First-principles data

* BaCu(SeO3)2 (space group C2/c): r2SCAN+U shear modulus 17 GPa, Young's modulus 46 GPa